Calculated properties

Within r2SCAN meta-GGA, a water interstitial (H2O or 2 OH) in a-InGaZnO4 (low density, 5.24 g cm⁻³) (charge 0, as two hydroxyls, with O bonded to Zn at 2.04 Å, In at 2.21 Å, Zn at 2.27 Å, and O bonded to Zn at 1.98 Å, In at 2.15 Å) (remark: a learned potential made the glass) is found to have a harmonic frequency of the defect's highest localized mode with the host clamped of 3764 cm⁻¹ and a mean QTAIM charge of those O atoms of -1.26 e.